Compound; Symmetry; Case; Theory; Remark; Calculated band gap [eV]; experiment
Pd4NiAgIn6; I4/mmm; -; HSEsol; -; 0.0; -
VPd2; Immm; -1% equibiaxial strain in (010); hybrid DFT (HSE06); -; 0.0; -
yttrium monotelluride (YTe); P63/mmc; keeping the ScTe lattice; SCAN; -; 0.0; unstrained YTe (Fm-3m): band gap 0 eV (a metal, no gap)
SrPbCu2As2; P-3m1; -; SCAN; -; 0.0; -
CaSc2FeO6; R-3; -; DFT-PBEsol; -; 0.0; -
Fe5Co3; I4/mmm; -; DFT-PBEsol; -; 0.0; -
RuCo2IrRh2Al6; Pmm2; Pmm2 ordering, 17% unlike pairs; DFT (r2SCAN); -; 0.0; -
ZrSnS4; P-4m2; -1% axial strain in the [001] direction; DFT (r2SCAN); -; 1.3; -
P2S2Se; R-3m; -; HSEsol; -; 0.7; -
Pb2NaCuS2F2; P-4m2; -; HSE12; -; 2.5; -
YPt2Ge2; P4/nmm; under 12 GPa pressure; DFT (r2SCAN); -; 0.0; -
C6H10BrNPbS2; P-1; -; HSE06+D3; -; 4.1; -
GaAl3P2As2; Amm2; -2.4% biaxial strain in the (010) plane; hybrid DFT (HSE06); -; 1.7; -
BaLi4Sb2; R-3m; [0001]–[11-20] shear strain: +6.75%; AM05; -; 0.4; -
Y2Co2CIn2; C2/m; under 10 GPa pressure; DFT-PBEsol; -; 0.0; -
C16F8I2; P21/c; under 2 GPa pressure; HSE06+D3(BJ); -; 2.8; -
carbon diselenide (CSe2); R-3m; -; DD-r2SCANH; -; 4.4; -
CrGaBr2F; P4/mmm; ferromagnetic (100) planes stacked antiferromagnetically; hybrid DFT (HSE06); doubtful; 1.2; -
La2TiZnSb2O2; P-4m2; -; GAM; -; 0.0; -
ordered Zn0.8Hg0.2Se0.2Te0.8; P1; -; hybrid DFT (HSE06); -; 1.6; -
15R-silicon carbide; R3m; +1.6% [1-100] uniaxial strain, lateral dimensions fixed; hybrid DFT (HSE06); -; 2.8; unstrained SiC (15R, R3m): band gap 2.9 eV (indirect)
Ga2B2N3P; R3m; -; MS-PBEl; -; 0.0; -
MgBeSnPbP4; I-4; -; hybrid DFT (HSE06); -; 1.3; -
calcium fluoride (CaF2); P42/mnm; -; DD-RSH-CAM; -; 13.5; CaF2 (Fm-3m): band gap 12.2 eV
La3Mg4Sc; P4/mmm; -; DFT-PBEsol; -; 0.0; -
ZrTaMo2S8; Pmm2; -1% equibiaxial strain in (010); GFN1-xTB (tight binding); doubtful: it relaxed to a cell whose proportions differ from the given one's by over 8%; 0.0; -
nitrosyl chloride (NOCl); Pnma; -; GW (G0W0@r2SCAN); -; 3.1; -
C18H19I2FeN6O3S2; Cc; -; LDA+U; -; 1.1; -
Au6In; R-3; at 5 GPa; DFT (r2SCAN); -; 0.0; -
Ba2LaCoO6; Fm-3m; +2% equibiaxial strain in (001); AM05; -; 0.0; -
BaSrMgGa2As4; Cm; -; hybrid DFT (HSE06); -; 0.3; -
ordered VS0.8Se1.2; P3m1; -; rMS-RPBEl; -; 0.0; -